NiSi₂P₃ (100) surface (space group No. 44), slab thickness = 7.0 Å | PBEsol | vacuum work function 5.3 eV
Mg4Zr5 (space group I4/mmm) | PBEsol | K0 69 GPa
NiCo₂Fe (110) surface (space group No. 99), slab thickness = 5.2 Å | r²SCAN (remark: doubtful: it includes the strain energy of another functional's geometry) | surface energy 2.5 J m-2
Ta₃Zr₂Ge₄ (space group No. 14), point defect Sc_Ta (14-fold site), 1 out of 12 | r²SCAN | cell length a 6.987 Å | unit cell dimension b 6.982 Å | c 6.863 Å | average of the 14 shortest interatomic distances from the doping site 2.996 Å | volume change per atom 0.566 %
W₂Ta₂SSe₇ (space group No. 156), neutral point defect Va_Ta (site 1 of 2), relative to the pure elements, supercell of 48 atoms | r²SCAN+D3(BJ) | ΔEf 4.1 eV
Ir₄LaB₄ (space group No. 86) | PBEsol | D(E) averaged from about 0.4 eV below to about 0.4 eV above EF 0.323 states/eV per atom
ordered In₀.₅Ga₀.₅O (11-20) surface (space group No. 166), slab thickness = 7.5 Å | HSE06 (remark: doubtful: it includes the strain energy of another functional's geometry) | surface energy 1.3 J m-2
Ga₈Cd₂Sb₈TeS (space group No. 6) | r²SCANh | calculated bandgap energy 0.8 eV
Ga₄Mn₃ (10-11) surface (space group No. 166), slab thickness = 7.1 Å | HSE06 (remark: doubtful: it includes the strain energy of another functional's geometry) | surface energy 0.6 J m-2
Al₃GaMg₂O₈ (space group No. 160), neutral point defect Al_Mg (4-fold site), relative to the pure elements, supercell of 56 atoms | N12 (remark: doubtful: it includes the strain energy of another functional's geometry) | ΔEf 1.0 eV
layered hexagonal MoMgN₂, point defect Na_Mg, 1 out of 8 | mBEEF | calculated largest eigenvalue gap in the neighborhood of the Fermi level 0.553 eV | calculated gap between the highest occupied and lowest unoccupied levels 0.000 eV
Al₆Co₅Ir (space group No. 65) | PET-OMat-S (machine-learned potential) | formation energy from the elements -0.7 eV atom⁻¹
Ni2CuAl4 (space group R3m) | PBEsol | D(E) averaged from about 0.4 eV below to about 0.4 eV above EF 0.484 states/eV per atom
Sc₅SiTe₄ (100) surface (space group No. 87), slab thickness = 13.6 Å | HSE12s | D(E) averaged from about 0.2 eV below to about 0.2 eV above EF 0.530 states/eV per atom
Ba₂NaO₆I (space group No. 139), point defect S_O, 1 out of 18 | r²SCAN | cell length a 6.012 Å | c 8.424 Å | d_avg (doped site to nearest atom) 2.327 Å | volume change per atom 5.137 %
MnTe₂S₆ (space group No. 12) | PBEsol+DMFT | largest paramagnetic-state d-shell local moment at long times 3.197 μ_B | max. d-shell μ_inst 3.425 μ_B